Task: estimate the r2SCAN result for BaPdPt in Imma.
Answer: intraband plasma frequency 2.00 eV, root mean square (RMS) electron velocity on the Fermi surface 3.68 ×10⁵ m/s, bulk resistivity × electron mean free path 49.1 ×10⁻¹⁶ Ω m², lowest plasma frequency ωp 1.67 eV, max. plasma freq. 2.27 eV and product of resistivity and electron mean free path along the most favourable axis 39.5 ×10⁻¹⁶ Ω m²

Q: What does r2SCAN give for Pr5Rh4Sn10 in P4/mbm?
A: The Fermi-level DOS including spin-orbit effects is 0.47 per eV per atom.

Task: estimate the r2SCAN shifted to the HSE06 gap result for Np2ClF5 in Immm.
Answer: long-wavelength index of refraction 1.70, optical dielectric constant 2.90, refractive index at 589 nm 1.72, static electronic birefringence 0.065, birefringence (λ = 589 nm) 0.073 and Abbe number (νd) 47

Task: estimate the r2SCAN result for Sb-121 Mossbauer data on Pd7Sb2Sr3 in P2/m.
Answer: isomer shift (IS) at the Sb site relative to InSb 1.92 mm/s, eQV_zz(Sb) 5.06 mm/s, principal EFG component Vzz at the Sb site -11.5 ×10²¹ V/m² and asymmetry parameter of the electric field gradient at Sb 0.90